At the PBEsol+DMFT level, rhombohedral LiNbO₃ (No. 161) shows a largest long-lived d-shell local moment in the paramagnetic state of 0.000 μ_B and a highest instantaneous on-site magnetic moment of the d electrons of 1.359 μ_B.